Computed values

amorphous indium gallium zinc oxide with an atomic ratio of In:Ga:Zn = 5:1:6, O atom (of a hydroxyl; neighbours In at 2.19 Å (which has 5 O), In at 2.19 Å (6 O), In at 2.25 Å (5 O); H at 0.969 Å; 0.97 Å from the defect) at interstitial H (charge +1; as a hydroxyl; nearest metals In at 2.5 Å, In at 2.6 Å, In at 2.7 Å, Ga at 2.7 Å and Zn at 3.0 Å) | HSE06 on r2SCAN geometries (remark: such values missed their lab check; a learned potential made the glass) | quadrupole coupling C_Q of ¹⁷O -5.73 MHz | field-gradient asymmetry η 0.48
amorphous indium gallium zinc oxide with an atomic ratio of In:Ga:Zn = 1:2:1, O atom (bonded to 1 In, 1 Ga and 2 Zn at 1.88 to 2.18 Å), defect-free, quenched sample 7 | r²SCAN (remark: such values missed their lab check; a learned potential made the glass) | quadrupole coupling C_Q of ¹⁷O 2.67 MHz | field-gradient asymmetry η 0.83
amorphous indium gallium zinc oxide with an atomic ratio of In:Ga:Zn = 3:1:1, O atom (bonded to 3 In and 1 Zn; 3.52 Å from the defect) at interstitial H (charge -1; as a hydroxyl; nearest metals Zn at 2.4 Å, In at 2.6 Å, Ga at 2.6 Å, In at 2.7 Å and In at 2.9 Å) | r²SCAN (remark: such values missed their lab check; a learned potential made the glass; metals trap two of the electrons, and in HSE06 such forms are almost never as stable as charge +1; includes a lasting rearrangement of the glass) | quadrupole coupling C_Q of ¹⁷O 1.33 MHz | field-gradient asymmetry η 0.65
amorphous In-Ga-Zn oxide (In:Ga:Zn = 3:1:2), O atom (bonded to 3 In and 1 Zn; 3.60 Å from the defect) at interstitial H (charge +1; as a hydroxyl; nearest metals Zn at 2.3 Å, Zn at 2.5 Å, Zn at 2.8 Å, Ga at 3.1 Å and Zn at 3.1 Å) | r²SCAN (remark: such values missed their lab check; a learned potential made the glass) | quadrupole coupling C_Q of ¹⁷O -3.30 MHz | field-gradient asymmetry η 0.20
InGaZnO4 quenched into the amorphous state at 270 K ps⁻¹, O atom (bonded to 2 In and 1 Ga; 3.19 Å from the defect) at an O vacancy with one H 2.3 Å away (charge -1; as H on metal; the missing O was bonded to 2 In and 2 Zn; the metals nearest to the vacant site are Zn at 1.6 Å, In at 1.8 Å, Zn at 1.9 Å, In at 2.3 Å and Ga at 3.4 Å) | LAK on r2SCAN geometries (remark: such values missed their lab check; a learned potential made the glass; it may ionize in a larger cell; metals trap two of the electrons, and in HSE06 such forms are almost never as stable as charge +1) | quadrupole coupling C_Q of ¹⁷O 4.14 MHz
In-Zn-O in the amorphous phase (In:Zn at. ratio 1:5), O atom (bonded to 1 In and 2 Zn; to 1 In and 3 Zn without the defect; 1.73 Å from the defect) at interstitial H (charge +1; as a hydroxyl; nearest metals Zn at 2.2 Å, Zn at 2.4 Å, Zn at 2.6 Å, Zn at 2.7 Å and In at 2.8 Å) | LAK on r2SCAN geometries (remark: such values missed their lab check; a learned potential made the glass) | quadrupole coupling C_Q of ¹⁷O 3.15 MHz
amorphous Ga-Zn oxide (Ga:Zn = 1:1), O atom (bonded to 2 Ga and 2 Zn; 3.00 Å from the defect) at an O vacancy (charge 0; the missing O was bonded to 2 Ga and 1 Zn; nearest metals Zn at 1.4 Å, Ga at 1.7 Å, Ga at 3.0 Å, Ga at 3.1 Å and Ga at 3.4 Å) | LAK on r2SCAN geometries (remark: such values missed their lab check; a learned potential made the glass) | quadrupole coupling C_Q of ¹⁷O 2.63 MHz
amorphous In-Ga-Zn oxide (In:Ga:Zn = 2:3:1), O atom (bonded to 2 In, 1 Ga and 1 Zn; 3.90 Å from the defect) at interstitial H (charge -1; as a hydroxyl; nearest metals In at 2.6 Å, Ga at 2.8 Å, In at 2.9 Å, Ga at 3.0 Å and In at 3.1 Å) | r²SCAN (remark: such values missed their lab check; a learned potential made the glass; metals trap two of the electrons, and in HSE06 such forms are almost never as stable as charge +1; includes a lasting rearrangement of the glass) | quadrupole coupling C_Q of ¹⁷O -3.00 MHz | field-gradient asymmetry η 0.81
amorphous indium gallium zinc oxide with an atomic ratio of In:Ga:Zn = 5:1:3, O atom (bonded to 2 In and 2 Zn; 3.72 Å from the defect) at an O vacancy holding one H (charge -1; as H on metal; the missing O was bonded to 2 In and 2 Zn; nearest metals Zn at 1.7 Å, Zn at 2.0 Å, In at 2.3 Å, In at 2.4 Å and Ga at 3.5 Å) | r²SCAN (remark: such values missed their lab check; a learned potential made the glass; it may ionize in a larger cell; metals trap two of the electrons, and in HSE06 such forms are almost never as stable as charge +1) | quadrupole coupling C_Q of ¹⁷O 4.32 MHz | field-gradient asymmetry η 0.76
amorphous In-Ga oxide (In:Ga = 3:1), O atom (bonded to 2 In and 1 Ga; 3.87 Å from the defect) at an O vacancy (charge 0; the missing O was bonded to 2 In and 2 Ga; nearest metals Ga at 1.7 Å, In at 2.3 Å, Ga at 2.4 Å, In at 2.5 Å and Ga at 3.5 Å) | LAK on r2SCAN geometries (remark: such values missed their lab check; a learned potential made the glass; the structure isn't a minimum in HSE06; it may ionize in a larger cell) | quadrupole coupling C_Q of ¹⁷O 5.14 MHz
In-Ga-O in the amorphous phase (In:Ga at. ratio 1:5), O atom (bonded to 3 Ga; 3.47 Å from the defect) at interstitial H (charge -1; as H on metal; nearest metals In at 1.8 Å, In at 2.0 Å, Ga at 2.8 Å, Ga at 2.8 Å and In at 3.2 Å) | HSE06 on r2SCAN geometries (remark: such values missed their lab check; a learned potential made the glass; usually not the lowest form at this charge; includes a lasting rearrangement of the glass) | quadrupole coupling C_Q of ¹⁷O 6.49 MHz
In-Ga-O in the amorphous phase (In:Ga at. ratio 1:2), O atom (of a hydroxyl; neighbours Ga at 1.81 Å (which has 4 O), Ga at 2.06 Å (4 O); H at 0.981 Å; 0.98 Å from the defect) at interstitial H (charge -1; as a hydroxyl; nearest metals Ga at 2.4 Å, Ga at 2.5 Å, Ga at 2.7 Å, Ga at 2.8 Å and In at 3.2 Å) | LAK on r2SCAN geometries (remark: such values missed their lab check; a learned potential made the glass; it may ionize in a larger cell; metals trap two of the electrons, and in HSE06 such forms are almost never as stable as charge +1) | quadrupole coupling C_Q of ¹⁷O 6.75 MHz | field-gradient asymmetry η 0.84